Relaxed structures from a DFT study of Ti(N(CH3)2)2Cl adsorbed on Al-terminated Al3Ti(110) precovered with 8.6 C per nm²

They can include metastable forms and reference structures, such as a clean host or a free molecule. Learned potentials proposed many of the starting structures, and made any amorphous part.

A slab (Al66C16ClH12N2Ti19), relaxed in rev-vdW-DF2 with the first 48 atoms held:
116
Lattice="10.842 0 0 -2.7105 12.9145 0 0 0 25" pbc="T T F"
Al 1.355 2.152 6
Al 4.066 2.152 6
Al 6.776 2.152 6
Al 9.487 2.152 6
Al -1.355 6.457 6
Al 1.355 6.457 6
Al 4.066 6.457 6
Al 6.776 6.457 6
Al -1.355 10.762 6
Al 1.355 10.762 6
Al 4.066 10.762 6
Al 6.776 10.762 6
Al 0 0 7.355
Ti 2.711 0 7.355
Al 5.421 0 7.355
Ti 8.132 0 7.355
Ti 0 4.305 7.355
Al 2.71 4.305 7.355
Ti 5.421 4.305 7.355
Al 8.132 4.305 7.355
Al 0 8.61 7.355
Ti 2.711 8.61 7.355
Al 5.421 8.61 7.355
Ti 8.131 8.61 7.355
Al 1.355 2.152 8.71
Al 4.066 2.152 8.71
Al 6.776 2.152 8.71
Al 9.487 2.152 8.71
Al -1.355 6.457 8.71
Al 1.355 6.457 8.71
Al 4.066 6.457 8.71
Al 6.776 6.457 8.71
Al -1.355 10.762 8.71
Al 1.355 10.762 8.71
Al 4.066 10.762 8.71
Al 6.776 10.762 8.71
Ti 0 0 10.066
Al 2.711 0 10.066
Ti 5.421 0 10.066
Al 8.132 0 10.066
Al 0 4.305 10.066
Ti 2.71 4.305 10.066
Al 5.421 4.305 10.066
Ti 8.132 4.305 10.066
Ti 0 8.61 10.066
Al 2.711 8.61 10.066
Ti 5.421 8.61 10.066
Al 8.131 8.61 10.066
Al 3.977 10.741 11.346
Al -1.392 10.79 11.31
Al 6.676 10.783 11.315
Al 1.384 2.093 11.399
Al 4.112 2.113 11.358
Al 6.818 2.124 11.437
Al 1.331 6.416 11.434
Al 4.008 6.48 11.423
Al 1.28 10.765 11.363
C 9.502 4.294 11.535
Al 6.731 6.432 11.471
Al -1.355 6.677 11.631
Al 9.563 2.016 11.704
Ti 2.524 8.652 12.617
Al 5.144 8.668 12.719
Ti 5.379 12.723 12.736
Al 2.801 3.953 12.821
Ti 5.515 4.215 12.846
Ti 0.176 4.25 12.902
Al 8.073 12.647 12.877
Ti 0.207 12.818 12.854
Al -0.072 9.001 13.029
Ti 7.929 9.102 13.035
Al 8.295 4.159 13.131
C 6.69 11.225 13.298
C 6.919 5.551 13.417
C -1.512 7.695 13.528
C 0.906 10.888 13.633
Al 2.813 11.767 13.566
C 3.762 9.956 13.744
Al 5.063 1.51 13.803
Al 2.56 6.327 13.891
C 1.409 0.075 14.125
C 6.702 0.325 14.103
Al -0.009 6.582 14.146
Al 5.395 6.507 14.215
C 4.009 5.053 14.292
C 1.447 7.913 14.315
Al 1.399 2.026 14.415
Al 7.64 1.976 14.448
C 6.271 8.361 14.397
C 9.74 4.915 14.485
Al -1.068 11.061 14.461
Al 8.281 6.388 14.575
Al 5.488 10.4 14.614
Al 2.066 9.661 15.01
Al 9.888 3.087 15.236
Al 3.806 3.324 15.286
Ti 7.643 9.049 15.656
H 7.224 12.356 16.027
N 8.067 7.075 16.398
N 6.198 10.527 16.379
H -0.687 7.473 16.63
H 6.032 6.482 16.672
Cl -1.238 10.35 16.667
C 6.634 11.87 16.817
H 5.755 12.504 17.035
H 5.05 8.891 17.102
C 7.002 6.442 17.197
C 9.325 6.995 17.175
H 7.237 5.381 17.403
H -1.246 5.943 17.375
C 5.429 9.866 17.449
H 4.558 10.476 17.748
H 7.257 11.804 17.724
H 9.22 7.522 18.14
H 6.871 6.957 18.167
H 6.056 9.707 18.347

A slab (Al66C16ClH12N2Ti19), relaxed in rev-vdW-DF2 with the first 48 atoms held:
116
Lattice="10.842 0 0 -2.7105 12.9145 0 0 0 25" pbc="T T F"
Al 1.355 2.152 6
Al 4.066 2.152 6
Al 6.776 2.152 6
Al 9.487 2.152 6
Al -1.355 6.457 6
Al 1.355 6.457 6
Al 4.066 6.457 6
Al 6.776 6.457 6
Al -1.355 10.762 6
Al 1.355 10.762 6
Al 4.066 10.762 6
Al 6.776 10.762 6
Al 0 0 7.355
Ti 2.711 0 7.355
Al 5.421 0 7.355
Ti 8.132 0 7.355
Ti 0 4.305 7.355
Al 2.71 4.305 7.355
Ti 5.421 4.305 7.355
Al 8.132 4.305 7.355
Al 0 8.61 7.355
Ti 2.711 8.61 7.355
Al 5.421 8.61 7.355
Ti 8.131 8.61 7.355
Al 1.355 2.152 8.71
Al 4.066 2.152 8.71
Al 6.776 2.152 8.71
Al 9.487 2.152 8.71
Al -1.355 6.457 8.71
Al 1.355 6.457 8.71
Al 4.066 6.457 8.71
Al 6.776 6.457 8.71
Al -1.355 10.762 8.71
Al 1.355 10.762 8.71
Al 4.066 10.762 8.71
Al 6.776 10.762 8.71
Ti 0 0 10.066
Al 2.711 0 10.066
Ti 5.421 0 10.066
Al 8.132 0 10.066
Al 0 4.305 10.066
Ti 2.71 4.305 10.066
Al 5.421 4.305 10.066
Ti 8.132 4.305 10.066
Ti 0 8.61 10.066
Al 2.711 8.61 10.066
Ti 5.421 8.61 10.066
Al 8.131 8.61 10.066
Al -1.406 10.884 11.189
Al 3.959 2.098 11.272
Al 9.432 2.122 11.341
Al 6.806 2.195 11.32
Al 4.121 10.722 11.323
Al 6.701 10.824 11.297
Al 1.162 2.029 11.435
Al 1.335 6.448 11.418
Al 4.046 6.478 11.438
Al 9.446 6.463 11.442
Al 1.532 10.884 11.37
Al 6.774 6.308 11.573
Al -0.075 9.351 12.655
Al 5.42 0.631 12.834
Ti 5.387 4.07 12.77
Ti 0.019 4.3 12.772
Ti 0.153 12.678 12.819
Ti 7.968 9.15 12.921
Ti 5.579 12.776 12.893
Al 8.13 3.951 12.962
Al 5.26 8.411 12.952
Ti 2.513 8.734 13.003
Al 2.645 3.433 13.061
Al -2.581 12.456 13.239
C 6.849 11.051 13.287
C 3.702 1.628 13.363
C 1.267 10.702 13.473
C 6.747 5.324 13.558
C 0.844 2.77 13.799
Al 9.767 2.044 13.984
Al 2.311 5.766 13.96
Al 0.032 7.136 13.967
C 3.861 4.531 14.211
Al 8.141 6.527 14.204
C -1.188 8.917 14.242
Al 3.11 11.159 14.158
C 3.99 12.88 14.159
C 6.869 8.236 14.364
C 4.15 9.53 14.373
Al 5.127 6.063 14.491
C -1.028 12.485 14.463
C 1.862 7.539 14.565
Al 7.01 1.865 14.737
Al 2.05 1.45 14.78
Al 5.981 10.13 14.782
Al -0.301 10.716 14.863
Al 4.384 2.71 15.081
Al 3.555 7.983 15.446
Ti 8.285 8.782 15.687
H 7.794 12.188 16.078
N 8.519 6.726 16.171
H -0.187 6.884 16.35
N 6.902 10.298 16.457
H 6.448 6.413 16.597
H -0.85 5.253 16.674
C -1.037 6.336 16.787
H 7.497 4.992 16.908
C 7.27 11.662 16.888
C 7.44 6.095 16.961
Cl -0.525 10.068 17.052
H 6.368 12.235 17.17
H 5.992 8.556 17.287
C 6.337 9.556 17.6
H 7.949 11.623 17.756
H -1.045 6.579 17.864
H 7.513 6.389 18.025
H 5.462 10.079 18.028
H 7.084 9.453 18.411

A slab (Al66C16ClH12N2Ti19), relaxed in rev-vdW-DF2 with the first 48 atoms held:
116
Lattice="10.842 0 0 -2.7105 12.9145 0 0 0 25" pbc="T T F"
Al 1.355 2.152 6
Al 4.066 2.152 6
Al 6.776 2.152 6
Al 9.487 2.152 6
Al -1.355 6.457 6
Al 1.355 6.457 6
Al 4.066 6.457 6
Al 6.776 6.457 6
Al -1.355 10.762 6
Al 1.355 10.762 6
Al 4.066 10.762 6
Al 6.776 10.762 6
Al 0 0 7.355
Ti 2.711 0 7.355
Al 5.421 0 7.355
Ti 8.132 0 7.355
Ti 0 4.305 7.355
Al 2.71 4.305 7.355
Ti 5.421 4.305 7.355
Al 8.132 4.305 7.355
Al 0 8.61 7.355
Ti 2.711 8.61 7.355
Al 5.421 8.61 7.355
Ti 8.131 8.61 7.355
Al 1.355 2.152 8.71
Al 4.066 2.152 8.71
Al 6.776 2.152 8.71
Al 9.487 2.152 8.71
Al -1.355 6.457 8.71
Al 1.355 6.457 8.71
Al 4.066 6.457 8.71
Al 6.776 6.457 8.71
Al -1.355 10.762 8.71
Al 1.355 10.762 8.71
Al 4.066 10.762 8.71
Al 6.776 10.762 8.71
Ti 0 0 10.066
Al 2.711 0 10.066
Ti 5.421 0 10.066
Al 8.132 0 10.066
Al 0 4.305 10.066
Ti 2.71 4.305 10.066
Al 5.421 4.305 10.066
Ti 8.132 4.305 10.066
Ti 0 8.61 10.066
Al 2.711 8.61 10.066
Ti 5.421 8.61 10.066
Al 8.131 8.61 10.066
Al 4.123 2.176 11.228
Al 1.333 2.135 11.288
Al 6.836 2.102 11.32
Al 9.519 2.043 11.406
Al 4.016 6.433 11.408
Al -1.372 10.801 11.382
C 9.476 4.274 11.509
Al 6.744 6.325 11.501
Al 1.35 6.456 11.455
Al 4.023 10.788 11.521
Al 6.768 10.836 11.499
Al 1.319 10.917 11.482
Al -1.336 6.51 11.61
Ti 2.719 0.422 12.722
Al 5.135 8.504 12.67
Al 5.369 0.378 12.828
Ti 5.494 4.039 12.789
Ti 0.217 4.121 12.789
Ti 2.493 8.748 12.792
Ti 8.236 0.005 12.921
Ti 7.955 8.576 12.913
Al -0.216 8.952 13.006
Al 0.083 0.232 13.143
Al 2.827 3.602 13.05
Al 8.267 3.766 13.134
C 4.158 2.015 13.283
C 1.156 2.331 13.416
C 6.977 5.297 13.407
C 6.971 11.501 13.547
C -1.415 7.418 13.642
C 3.989 9.906 13.58
Al 2.697 6.247 13.955
Al 0.17 6.345 14.123
Al 5.442 6.272 14.201
C 6.734 0.057 14.259
C 4.022 4.796 14.322
C 6.303 8.135 14.267
Al -2.101 10.786 14.336
Al 0.613 11.16 14.286
C -0.964 12.452 14.336
C 9.845 4.496 14.419
Al 5.723 10.293 14.486
Al 8.42 5.96 14.586
Al 6.754 1.968 14.73
Al 3.067 11.305 14.672
Al 10.26 2.53 14.838
Al 1.85 1.421 15.176
Al 4.268 2.91 15.18
Ti 7.474 8.567 15.751
N 8.029 6.597 16.392
N 5.98 10.048 16.382
H 4.614 8.412 16.457
H 6.043 5.8 16.552
H 6.988 11.907 16.619
H -0.774 7.147 16.718
Cl -1.657 9.984 16.686
C 6.984 5.856 17.128
C 4.935 9.265 17.074
C 9.26 6.596 17.223
C 6.288 11.261 17.166
H 7.303 4.818 17.335
H 4.04 9.888 17.275
H 5.363 11.837 17.347
H 9.602 5.563 17.407
H 6.755 6.344 18.094
H 5.299 8.892 18.05
H 6.741 11.006 18.139
H 9.076 7.088 18.194

A slab (Al66C12Ti18), relaxed in rev-vdW-DF2 with the first 48 atoms held:
96
Lattice="10.842 0 0 -2.7105 12.9145 0 0 0 25" pbc="T T F"
Al 1.355 2.152 6
Al 4.066 2.152 6
Al 6.776 2.152 6
Al 9.487 2.152 6
Al -1.355 6.457 6
Al 1.355 6.457 6
Al 4.066 6.457 6
Al 6.776 6.457 6
Al -1.355 10.762 6
Al 1.355 10.762 6
Al 4.066 10.762 6
Al 6.776 10.762 6
Al 0 0 7.355
Ti 2.711 0 7.355
Al 5.421 0 7.355
Ti 8.132 0 7.355
Ti 0 4.305 7.355
Al 2.71 4.305 7.355
Ti 5.421 4.305 7.355
Al 8.132 4.305 7.355
Al 0 8.61 7.355
Ti 2.711 8.61 7.355
Al 5.421 8.61 7.355
Ti 8.131 8.61 7.355
Al 1.355 2.152 8.71
Al 4.066 2.152 8.71
Al 6.776 2.152 8.71
Al 9.487 2.152 8.71
Al -1.355 6.457 8.71
Al 1.355 6.457 8.71
Al 4.066 6.457 8.71
Al 6.776 6.457 8.71
Al -1.355 10.762 8.71
Al 1.355 10.762 8.71
Al 4.066 10.762 8.71
Al 6.776 10.762 8.71
Ti 0 0 10.066
Al 2.711 0 10.066
Ti 5.421 0 10.066
Al 8.132 0 10.066
Al 0 4.305 10.066
Ti 2.71 4.305 10.066
Al 5.421 4.305 10.066
Ti 8.132 4.305 10.066
Ti 0 8.61 10.066
Al 2.711 8.61 10.066
Ti 5.421 8.61 10.066
Al 8.131 8.61 10.066
Al -1.403 10.789 11.341
Al 1.306 10.766 11.343
Al 1.342 2.123 11.412
Al 4.094 2.118 11.378
Al 1.341 6.442 11.424
Al 3.991 6.497 11.433
Al 6.708 6.472 11.356
Al 4.037 10.718 11.355
Al 6.754 10.716 11.428
Al 6.803 2.119 11.464
C 9.479 4.408 11.557
Al -1.302 6.747 11.617
Al 9.538 2.066 11.808
Ti 2.597 8.644 12.625
Al 5.316 8.66 12.681
Ti 5.394 12.706 12.749
Al 2.746 4.008 12.797
Ti 5.446 4.283 12.819
Ti 0.136 4.406 12.931
Ti 0.183 12.862 12.85
Al 8.112 12.632 12.983
Al 8.251 4.333 13.171
C 6.806 5.684 13.238
Al -0.005 9.252 13.157
C -1.529 7.986 13.355
C 6.745 11.245 13.515
Al 2.855 11.852 13.467
C 3.856 10.006 13.605
Al 5.072 1.647 13.847
Ti 7.966 9.516 13.78
C 0.992 11.082 13.79
Al 2.418 6.33 13.91
C 6.685 0.462 13.985
C 1.45 0.295 14.167
Al -0.143 6.807 14.205
Al 7.812 2.011 14.305
C 3.946 5.098 14.281
Al 5.304 6.554 14.26
Al 8.029 6.814 14.269
C 1.444 8.039 14.302
Al 1.261 2.228 14.419
C 9.527 5.237 14.539
C 6.37 8.297 14.496
Al 5.492 10.219 14.699
Al -0.9 11.344 14.768
Al 2.182 9.771 15.002
Al 3.714 3.386 15.292
Al 9.768 3.427 15.323
